DFT results

With HSE06 + transition-state theory with a kT/h prefactor, we obtain for a Si dangling bond (backed by two Si and one O) near the interface of SiO2 on Si(001) under 1.5% biaxial tension (0.7 Å into the Si from interface 2, total charge 0, reaction: Si• + H2 → Si-H + H) (remark: one path at one site in one model; the released atom ends up bonded, not free; this method missed its lab check) a lg(kf/s⁻¹), ZPE-corrected, at 125 °C of 8.0 and a lg(kf/s⁻¹), ZPE-corrected, at 400 °C of 10.2.

With RPBE + transition-state theory with a kT/h prefactor, we obtain for oxygen vacancy near the a-SiO2/a-InGaZnO4 interface (model 2) (1.8 Å into the amorphous SiO2 from interface 1, total charge 0, reaction: Si-Si + HCl → Si-Cl + H-Si) (remark: one path at one site in one model; may include a change elsewhere in the stack; not checked against measurements) a lg(kf/s⁻¹), ZPE-corrected, at 125 °C of 8.1, a lg(kf/s⁻¹), ZPE-corrected, at 400 °C of 10.3, a log10 of the backward rate constant in s⁻¹, including ZPE correction, at 125 °C of -22.8 and a log10 of the backward rate constant in s⁻¹, including ZPE correction, at 400 °C of -8.0.

Calculations on a Si dangling bond (backed by three Si) near the interface of HfO2 on Si(001) (0.7 Å into the Si from interface 2, the lower (001) face of Si against HfO2, total charge 0, reaction: Si• + H2 → Si-H + H) with LC-ωPBE + transition-state theory with a kT/h prefactor (remark: one path at one site in one model; the bonds that change differ from those named; the released atom ends up bonded, not free; the same calculation in HSE06 missed its lab check) yield a lg(kf/s⁻¹), ZPE-corrected, at 125 °C of 3.6, a lg(kf/s⁻¹), ZPE-corrected, at 400 °C of 7.6, a log10 of the backward rate constant in s⁻¹, including ZPE correction, at 125 °C of 3.9 and a log10 of the backward rate constant in s⁻¹, including ZPE correction, at 400 °C of 7.8.

Calculations on a Si dangling bond (backed by two N and one O) near the interface of Si4O5N2 on Si(001) (1.9 Å into the amorphous Si4O5N2 from interface 1, total charge 0, reaction: Si-H → bare Si + H on a nearby anion) with HSE06 + transition-state theory with a kT/h prefactor (remark: one path at one site in one model; not checked against measurements) yield a lg(kf/s⁻¹), ZPE-corrected, at 125 °C of -28.7, a lg(kf/s⁻¹), ZPE-corrected, at 400 °C of -11.5, a log10 of the backward rate constant in s⁻¹, including ZPE correction, at 125 °C of 6.2 and a log10 of the backward rate constant in s⁻¹, including ZPE correction, at 400 °C of 9.2.

Calculations on a threefold-coordinated As with a dangling bond (bonded to one Al, one Ga and one In) near the interface of Al2O3 on As-terminated (001) In0.5Ga0.5As (1.1 Å into the In0.5Ga0.5As from interface 1, the upper As-terminated (001) face of In0.5Ga0.5As against Al2O3, total charge +1, reaction: As-H + H on an anion → bare As + H2) with r2SCAN + transition-state theory with a kT/h prefactor (remark: one path at one site in one model; the bonds that change differ from those named; not checked against measurements) yield a lg(kf/s⁻¹), ZPE-corrected, at 125 °C of 2.8, a lg(kf/s⁻¹), ZPE-corrected, at 400 °C of 7.1, a log10 of the backward rate constant in s⁻¹, including ZPE correction, at 125 °C of 4.0 and a log10 of the backward rate constant in s⁻¹, including ZPE correction, at 400 °C of 7.9.

Calculations on near-interface oxygen vacancy in a-Al2O3/a-InGaZn4O7 (0.4 Å into the amorphous Al2O3 from interface 2, total charge +2, reaction: H in the O vacancy + H on a nearby anion → the vacancy + H2) with r2SCAN + transition-state theory with a kT/h prefactor (remark: one path at one site in one model; an end point may not be fully relaxed; more than one step, with one saddle converged; not checked against measurements) yield a lg(kf/s⁻¹), ZPE-corrected, at 125 °C of 3.8 and a lg(kf/s⁻¹), ZPE-corrected, at 400 °C of 7.8.

With RPBE + transition-state theory with a kT/h prefactor, we obtain for a Si dangling bond with two Ge back bonds and one Si back bond near the interface between a HfO2/SiO2 stack and Si0.75Ge0.25(001) strained to the Si lattice constant (0.6 Å into the Si0.75Ge0.25 from interface 4, the lower (001) face of Si0.75Ge0.25 against SiO2, total charge 0, reaction: Si• + HCl → Si-Cl + H) (remark: one path at one site in one model; a route with other bond changes is lower; the released atom ends up bonded, not free; not checked against measurements) a lg(kf/s⁻¹), ZPE-corrected, at 125 °C of 10.6, a lg(kf/s⁻¹), ZPE-corrected, at 400 °C of 11.8, a log10 of the backward rate constant in s⁻¹, including ZPE correction, at 125 °C of 5.0 and a log10 of the backward rate constant in s⁻¹, including ZPE correction, at 400 °C of 8.5.

Calculations on an O vacancy near the interface of SiO2 on the polar faces of 4H-SiC (3.1 Å into the amorphous SiO2 from interface 1, the Si face, (0001), of 4H-SiC against SiO2, total charge 0, reaction: Si-Si + H2O → Si-OH + H-Si) with r2SCAN+rVV10 + transition-state theory with a kT/h prefactor (remark: one path at one site in one model; a route with other bond changes is lower; more than one step, with one saddle converged; not checked against measurements) yield a lg(kf/s⁻¹), ZPE-corrected, at 125 °C of -23.3, a lg(kf/s⁻¹), ZPE-corrected, at 400 °C of -8.3, a log10 of the backward rate constant in s⁻¹, including ZPE correction, at 125 °C of -35.2 and a log10 of the backward rate constant in s⁻¹, including ZPE correction, at 400 °C of -15.3.

Calculations on an N vacancy near the interface of SiO2 on GaN(1-100) (1.7 Å into the GaN from interface 1, total charge +2, reaction: H in the N vacancy → the vacancy + H on a nearby anion) with HSE06 + transition-state theory with a kT/h prefactor (remark: one path at one site in one model; not checked against measurements) yield a lg(kf/s⁻¹), ZPE-corrected, at 125 °C of -8.0, a lg(kf/s⁻¹), ZPE-corrected, at 400 °C of 0.8, a log10 of the backward rate constant in s⁻¹, including ZPE correction, at 125 °C of -6.5 and a log10 of the backward rate constant in s⁻¹, including ZPE correction, at 400 °C of 1.7.

Calculations on near-interface oxygen vacancy in a-Al2O3/a-InGaZnO4 (2.5 Å into the amorphous InGaZnO4 from interface 2, total charge +2, reaction: H in the O vacancy + H on a nearby anion → the vacancy + H2) with HSE06 + transition-state theory with a kT/h prefactor (remark: one path at one site in one model; an end point may not be fully relaxed; the reactants have a lower arrangement; not checked against measurements) yield a lg(kf/s⁻¹), ZPE-corrected, at 125 °C of 0.1 and a lg(kf/s⁻¹), ZPE-corrected, at 400 °C of 5.6.

With HSE06 + transition-state theory with a kT/h prefactor, we obtain for an O3≡Si• dangling bond near the SiO2/Si0.75Ge0.25(001) interface, with the Si0.75Ge0.25 pseudomorphically strained to Si (3.6 Å into the amorphous SiO2 from interface 2, total charge 0, reaction: Si-H + H′2 → Si-H′ + HH′) (remark: one path at one site in one model; this method missed its lab check) a lg(kf/s⁻¹), ZPE-corrected, at 125 °C of -16.5, a lg(kf/s⁻¹), ZPE-corrected, at 400 °C of -4.3, a log10 of the backward rate constant in s⁻¹, including ZPE correction, at 125 °C of -22.0 and a log10 of the backward rate constant in s⁻¹, including ZPE correction, at 400 °C of -7.5.

With HISS + transition-state theory with a kT/h prefactor, we obtain for near-interface oxygen vacancy in a-HfO2/a-InGaZnO4 (0.7 Å into the amorphous HfO2 from interface 2, total charge +1, reaction: H in the O vacancy → the vacancy + H on a nearby anion) (remark: one path at one site in one model; not checked against measurements) a lg(kf/s⁻¹), ZPE-corrected, at 125 °C of -12.8, a lg(kf/s⁻¹), ZPE-corrected, at 400 °C of -2.1, a log10 of the backward rate constant in s⁻¹, including ZPE correction, at 125 °C of 7.9 and a log10 of the backward rate constant in s⁻¹, including ZPE correction, at 400 °C of 10.2.

Calculations on normal O site near the interface of an amorphous HfO2 film on amorphous In3GaZn2O8 (1.1 Å into the amorphous HfO2 from interface 1, total charge +1, reaction: O-H → H on another O, sought towards the channel's middle) with HISS + transition-state theory with a kT/h prefactor (remark: one path at one site in one model; not checked against measurements) yield a lg(kf/s⁻¹), ZPE-corrected, at 125 °C of -0.8, a lg(kf/s⁻¹), ZPE-corrected, at 400 °C of 5.0, a log10 of the backward rate constant in s⁻¹, including ZPE correction, at 125 °C of 8.0 and a log10 of the backward rate constant in s⁻¹, including ZPE correction, at 400 °C of 10.2.

With HISS + transition-state theory with a kT/h prefactor, we obtain for a regular Ge-Ge bond near the interface of GeO2 on Ge(001) (1.1 Å into the Ge from interface 1, total charge 0, reaction: Ge-Ge + H2 → Ge-H + H-Ge) (remark: one path at one site in one model; the reactants have a lower arrangement; not checked against measurements) a lg(kf/s⁻¹), ZPE-corrected, at 125 °C of -16.8 and a lg(kf/s⁻¹), ZPE-corrected, at 400 °C of -4.4.

Calculations on near-interfacial nitrogen vacancy in the Si3N4/Si(001) system (0.1 Å into the Si from interface 1, total charge +1, reaction: among the atoms of the N vacancy + H2, a step that breaks H-H and forms Si-H and Si-H) with HISS + transition-state theory with a kT/h prefactor (remark: one path at one site in one model; a more direct path may be much lower; not checked against measurements) yield a lg(kf/s⁻¹), ZPE-corrected, at 125 °C of 8.7, a lg(kf/s⁻¹), ZPE-corrected, at 400 °C of 10.6, a log10 of the backward rate constant in s⁻¹, including ZPE correction, at 125 °C of -18.3 and a log10 of the backward rate constant in s⁻¹, including ZPE correction, at 400 °C of -5.3.

With HISS + transition-state theory with a kT/h prefactor, we obtain for an O vacancy near the interface of amorphous Al2O3 on β-Ga2O3(-201) (0.7 Å into the amorphous Al2O3 from interface 2, total charge 0, reaction: the O vacancy + H2 → 2 H on its cations) (remark: one path at one site in one model; not checked against measurements) a lg(kf/s⁻¹), ZPE-corrected, at 125 °C of 10.3, a lg(kf/s⁻¹), ZPE-corrected, at 400 °C of 11.6, a log10 of the backward rate constant in s⁻¹, including ZPE correction, at 125 °C of -14.4 and a log10 of the backward rate constant in s⁻¹, including ZPE correction, at 400 °C of -3.0.

Calculations on near-interface oxygen vacancy in a-Al2O3/a-InGa3Zn2O8 (5.1 Å into the amorphous Al2O3 from interface 2, total charge +1, reaction: H in the O vacancy → the vacancy + H on a nearby anion) with HISS + transition-state theory with a kT/h prefactor (remark: one path at one site in one model; not checked against measurements) yield a lg(kf/s⁻¹), ZPE-corrected, at 125 °C of -12.3 and a lg(kf/s⁻¹), ZPE-corrected, at 400 °C of -1.8.

With HISS + transition-state theory with a kT/h prefactor, we obtain for normal O site near the interface of an amorphous Al2O3 film on amorphous In3GaZn2O8 (5.2 Å into the amorphous Al2O3 from interface 1, total charge +1, reaction: O-H → H on another O, sought towards the channel's middle) (remark: one path at one site in one model; not checked against measurements) a lg(kf/s⁻¹), ZPE-corrected, at 125 °C of 7.9, a lg(kf/s⁻¹), ZPE-corrected, at 400 °C of 10.2, a log10 of the backward rate constant in s⁻¹, including ZPE correction, at 125 °C of 5.0 and a log10 of the backward rate constant in s⁻¹, including ZPE correction, at 400 °C of 8.5.

Calculations on a Ga dangling bond (backed by three N) near the interface of Si3N4 on the polar faces of Al0.25Ga0.75N (0.6 Å into the Al0.25Ga0.75N from interface 1, the metal face, (0001), of Al0.25Ga0.75N against Si3N4, total charge 0, reaction: among the atoms of Ga• + HF, a step that breaks Al-H and N-H and forms H-H) with RPBE + transition-state theory with a kT/h prefactor (remark: one path at one site in one model; a more direct path may be much lower; a carrier stays in the bands, so the reacting atoms have another charge; not checked against measurements) yield a lg(kf/s⁻¹), ZPE-corrected, at 125 °C of 3.8 and a lg(kf/s⁻¹), ZPE-corrected, at 400 °C of 7.7.

Calculations on a Si dangling bond (backed by two Si and one O) near the interface of Al-doped HfO2/SiO2 on Si(001) (0.5 Å into the Si from interface 1, the upper (001) face of Si against SiO2, total charge 0, reaction: Si• + H2 → Si-H + H) with r2SCAN + transition-state theory with a kT/h prefactor (remark: one path at one site in one model; the same calculation in HSE06 missed its lab check) yield a lg(kf/s⁻¹), ZPE-corrected, at 125 °C of 3.2 and a lg(kf/s⁻¹), ZPE-corrected, at 400 °C of 7.4.

Calculations on near-interface oxygen vacancy in a-HfO2/a-In2O3 (0.6 Å into the amorphous In2O3 from interface 1, total charge 0, reaction: the O vacancy + H2 → 2 H on its cations) with r2SCAN + transition-state theory with a kT/h prefactor (remark: one path at one site in one model; not checked against measurements) yield a lg(kf/s⁻¹), ZPE-corrected, at 125 °C of 0.5, a lg(kf/s⁻¹), ZPE-corrected, at 400 °C of 5.8, a log10 of the backward rate constant in s⁻¹, including ZPE correction, at 125 °C of 1.0 and a log10 of the backward rate constant in s⁻¹, including ZPE correction, at 400 °C of 6.1.

Calculations on an O vacancy near the interface between amorphous Al2O3 and bixbyite In2O3(001), Al2O3 on top (7.3 Å into the bixbyite In2O3 from interface 1, total charge +2, reaction: H in the O vacancy + H on a nearby anion → the vacancy + H2) with r2SCAN + transition-state theory with a kT/h prefactor (remark: one path at one site in one model; may include a change elsewhere in the stack; an end point may not be fully relaxed; not checked against measurements) yield a lg(kf/s⁻¹), ZPE-corrected, at 125 °C of 6.2 and a lg(kf/s⁻¹), ZPE-corrected, at 400 °C of 9.2.

Calculations on an As dangling bond (backed by two Ga) near the interface of Al2O3 on As-terminated GaAs(001) (0.7 Å into the GaAs from interface 1, the upper As-terminated (001) face of GaAs against Al2O3, total charge 0, reaction: As-H → bare As + H in a nearby bond) with HISS + transition-state theory with a kT/h prefactor (remark: one path at one site in one model; the bonds that change differ from those named; not checked against measurements) yield a lg(kf/s⁻¹), ZPE-corrected, at 125 °C of -9.2, a lg(kf/s⁻¹), ZPE-corrected, at 400 °C of 0.1, a log10 of the backward rate constant in s⁻¹, including ZPE correction, at 125 °C of 5.2 and a log10 of the backward rate constant in s⁻¹, including ZPE correction, at 400 °C of 8.6.

With RPBE + transition-state theory with a kT/h prefactor, we obtain for a near-interface Si dangling bond with two Si and one Ge back-bonds at SiO2 on Si-strained Si0.5Ge0.5(001) (0.8 Å into the Si0.5Ge0.5 from interface 2, total charge 0, reaction: Si• + HF → Si-F + H) (remark: one path at one site in one model; the released atom ends up bonded, not free; not checked against measurements) a lg(kf/s⁻¹), ZPE-corrected, at 125 °C of 1.5, a lg(kf/s⁻¹), ZPE-corrected, at 400 °C of 6.4, a log10 of the backward rate constant in s⁻¹, including ZPE correction, at 125 °C of -9.9 and a log10 of the backward rate constant in s⁻¹, including ZPE correction, at 400 °C of -0.4.